formula  space group  theory  result
Sc2CrAg  P4/mmm  SevenNet-0 (machine-learned potential)  bulk elastic modulus 79 GPa
V2ZrPd4Ge2Si2  Immm, orthorhombic  DFT (PBEsol)  ΔH_f -0.59 eV per atom